non-crystalline HfO<sub>2</sub> carrying 6.7 OH per nm² of surface, N atom (bonded to 2 C and Hf, and to Hf of the surface) of intact adsorbed Hf(NMe2)4, surface coverage 0.84 nm⁻² by r2SCAN ΔSCF on r2SCAN+rVV10 geometries (remark: its lab check passed, but had no case like this; one small patch, and a learned potential made the glass; at best metastable, as a reacted form is lower; a bond of the surface opens) -> N 1s core-electron binding energy (CEBE) from the adsorbate-free substrate's vacuum level on a scale anchored to one measured line 402.87 eV
P at the coincidence interface of Ru(0001) with Ta-terminated WC-type TaN(0001), most stable site, one solute atom per 1.01 nm², matched at 16:13 surface cells, rotated by 13.9°, TaN strained by 2.2% and 2.2% by DFT-r2SCAN (remark: an idealized interface, with no sites tried inside the TaN) -> minimum P-Ru distance from the solute 2.36 Å, minimum P-Ta distance from the solute 2.53 Å, net Bader charge of the P solute -0.50 e, Voronoi atomic volume of segregated P 12.8 Å^3
MoSi2 (I4/mmm), free-standing 0.95 nm diameter [110] nanowire, 24 atoms per repeat, as Mo8Si16 by RPBE on rescaled r2SCAN geometries (remark: partly reconstructed from the ideal cut; functionals differ widely on its moments) -> max. site magnetic moment 0.00 μB
entrance-channel complex of the gas-phase SnCl<sub>4</sub> + AlI<sub>3</sub> → SnCl<sub>3</sub>I + AlClI<sub>2</sub> exchange reaction, S = 0 by ωB97X-D3(BJ) -> S − S(separated reactants) at 298 K and 1 bar -151.5 J/(mol K), net Hirshfeld charge on the first reactant moiety -0.01 e
wurtzite GaN with 50% Er on the cation sublattice, zero external stress, random alloy modelled by one Ga<sub>24</sub>Er<sub>24</sub>N<sub>48</sub> SQS by DFT (LDA) (remark: not checked against measurements) -> longitudinal sound velocity v<sub>33</sub>^D 5.11 km s⁻¹
gaseous CoClBr2, name: dibromochlorocobalt by ωB97M-V//ωB97X-D3(BJ) -> ground state multiplicity M 5
antiparallel bilayer of WSe2 in AbA BaB stacking, registry given bottom first, anions in caps by r2SCAN+rVV10 -> interlayer spacing d (between the facing atomic planes) 3.266 Å, rigid-layer shear mode frequency 14.9 cm⁻¹, interlayer breathing mode frequency in the rigid-layer approximation 25.9 cm⁻¹
wurtzite GaN with 16.7% Sc on the cation sublattice, (0001) film, equibiaxial strain -2%, one SQS realization, cell contents Ga<sub>40</sub>Sc<sub>8</sub>N<sub>48</sub> by DFT (LDA) (remark: not checked against measurements) -> longitudinal sound velocity v<sub>33</sub>^D 7.88 km s⁻¹
a 6-atom Al cluster on Ti(0001), lowest form found, unreacted with the surface by r2SCAN+rVV10 (remark: this method missed its lab check; a larger cell may hold a lower, longer shape; rests on an intact structure that is metastable against reacting with the surface; the slab's magnetism may be an artefact) -> average adatom–adatom binding energy per atom of the cluster, isolated-adatom reference (positive = attractive) 0.42 eV, ΔE for detaching one adatom to infinite separation on the surface 0.58 eV, energy per atom relative to the bulk metal -0.34 eV, energy released per atom on forming the adsorbed cluster from free gas-phase atoms (positive if exothermic) 4.08 eV, ΔE of fission into supported clusters of size 4 and 2 0.84 eV, ΔE of fission into supported clusters of size 3 and 3 0.93 eV
SiH4 adsorbed on Co/Si-terminated CoSi(100) precovered with 8.5 Cl per nm², 1.17 nm² cell by RPBE//rev-vdW-DF2 (remark: the same calculation in rev-vdW-DF2 missed its lab check on clean surfaces; the surface itself rearranges; it may split as it lands; it binds differently on the clean surface) -> E<sub>ads</sub> − E<sub>ads</sub>(clean surface), positive if weaker 0.62 eV
Fe single atom on pristine 1T-phase TiS<sub>2</sub> monolayer, free-standing, saddle-point geometry for through-sheet diffusion by r2SCAN+rVV10 -> ΔE<sub>def</sub>(sheet) 2.84 eV
H interstitial in amorphous In-Zn-O (In:Zn = 2:1), 168-atom supercell, sample 8 by DFT-r2SCAN (remark: a learned potential made the glass; not checked against measurements; the RPA puts such levels lower in energy; corrected for the glass's own relaxation) -> E<sub>CBM</sub> − ε(+1/-1) for the lowest-energy site at each q (hydride only at q = -1) -1.47 eV
β-Ga2O3 (C2/m), Hg on Ga's site, on the Ga site with 6 O neighbours at a mean 2.00 Å, net spin 1 μB at charge 0 and 0 μB at charge -1 by DFT-r2SCAN (remark: such values missed their lab check) -> emission bandwidth at 0 K for electron capture by a center of charge 0 0.47 eV
amorphous InGaZnO4 of low density (5.53 g/cm³), In atom (bonded to 6 O at 2.08 to 2.50 Å), defect-free, quenched sample 6 by r2SCAN with semicore states (remark: such values missed their lab check, which had only other elements; a learned potential made the glass) -> ¹¹⁵In quadrupolar coupling constant C_Q 150 MHz
Br-atom loss on electron ionization of gaseous WOBr<sub>3</sub> (products: WOBr<sub>2</sub>⁺ + Br + 2 e⁻) by CCSD(T)//ωB97X-D3(BJ) (remark: not checked against measurements; some of this molecule's thresholds have a large triples correction) -> thermochemical threshold E<sub>th</sub>(0 K) 11.60 eV
HNMe2 adsorbed on Si(100)-(2×1), with one H on each dimer atom, intact molecule, surface coverage 0.85 nm^-2 by r2SCAN+rVV10 -> Q<sub>Bader</sub>(adsorbate), net 0.01 e, adsorbate-induced shift of the vacuum level -0.33 eV